First-principles data

one Au atom on free-standing graphene with a 555-777 divacancy
functional: RPBE on r²SCAN+rVV10 geometries
remark: not checked against measurements
penetration barrier through the sheet from the landing site: 5.13 eV

gaseous BH2(NMe2), name: (dimethylamino)borane
functional: ωB97M-V//ωB97X-D3(BJ)
N 2p character of the orbital vacated on vertical ionization: 60 %
H 1s character of the orbital vacated on vertical ionization: 18 %
B 2p character of the orbital vacated on vertical ionization: 14 %
C 2p character of the orbital vacated on vertical ionization: 6 %
r.m.s. radius of the orbital that loses an electron on vertical ionisation: 1.5 Å

amorphous SiO2 with 4.1 OH per nm², reaction [C4H10O2Si]H* + Ru(EtCp)2 → [C4H10O2Si]Ru(EtCp)* + EtCpH (Ru(EtCp)2 = bis(ethylcyclopentadienyl)ruthenium) at a full inhibitor layer of butyltrihydroxysilane (bound by Si(nBu)(OH)3 + H* → SiC4H11O2* + H2O; 2.8 per nm²), less one molecule per cell,, 1.45 nm² cell, gas at 10 Pa
functional: transition-state theory on ωB97M-V//r²SCAN+rVV10
remark: not checked against measurements; an unconfirmed saddle; one patch of a glass that a learned potential made; the product can fall back, so it assumes a further step that takes 1 s; the separated products may be too high; the slab has a lower form; with estimated vibrations
log10 of the site-normalized net reaction rate in s⁻¹ at 150 °C, with competing channels neglected: -19.8
log10 of the site-normalized net reaction rate in s⁻¹ at 250 °C, with competing channels neglected: -16.2
log10 of the site-normalized net reaction rate in s⁻¹ at 350 °C, with competing channels neglected: -14.0

the second intermediate in the aqueous cleavage of the Si-Si bond of SiF-Si at a corner of a ten-atom cage cut from silicon and capped with H, as on a (111) face (a cluster model of silicon) by F⁻, 3 further explicit waters, etchant at 1 mol/L, associative path; at this point: with the bond broken and a new group on the center
functional: ωB97M-V/SMD//B3LYP-D4
Si–Si(leaving group) Wiberg bond index: 0.04
partial charge on the central Si from IAO population analysis: 1.14 e
IAO charge on the leaving Si: -0.27 e

Sc-doped wurtzite AlN with Sc on 16.7% of cation sites, (0001)-oriented film at +1% epitaxial strain, biaxial, one Al$_{40}$Sc$_8$N$_{48}$ special quasirandom structure, uniform switching through the hexagonal layered (h-BN-type) phase
functional: r²SCAN+rVV10
remark: not checked against measurements
barrier height for polarization switching: 259.3 meV per formula unit
total energy change on polarization reversal with the dopant configuration frozen: 0.9 meV per formula unit

TaP (I4$_1$md), freestanding (001) thin film (t = 2.28 nm), 16 atomic layers thick, inequivalent surfaces, Ta termination on top
functional: DFT (r2SCAN)
remark: this method missed its lab check on elements' work functions; magnetic here, unlike the bulk, perhaps spuriously
WF (avg. of top and bottom faces): 4.76 eV

cubic diamond (C), single vacancy (VC), lowest-energy configuration for each charge state
functional: DFT (r2SCAN)
remark: the spin is unsure
relaxation volume in charge state 0: 0.8 Å³
minimum dE_f/dε over defect orientations for biaxial tensile strain in the (001) plane, charge state 0: -112 meV/%
upper bound over defect orientations of the formation energy change per unit tensile biaxial strain in the (001) plane, defect charge 0: -7 meV/%
minimum ∂E$_{form}$/∂ε over orientations, uniaxial tension along [110] with lateral relaxation, charge state 0: -55 meV/%
dE_f/dε for uniaxial stress ∥ [110] (ε > 0 in tension, q = 0, max. over orientations): -3 meV/%

monoclinic ZrO$_2$ (P21/c) alloyed with La and Nb at 12.5% and 12.5% of the metal sites, respectively, zero pressure, one Zr$_{24}$La$_4$Nb$_4$O$_{64}$ SQS
functional: r²SCAN+rVV10
La effective coordination number: 6.6
mean bond length around La: 2.358 Å
Zr effective coordination number: 6.7
mean bond length around Zr: 2.149 Å
Nb effective coordination number: 6.3
mean bond length around Nb: 2.042 Å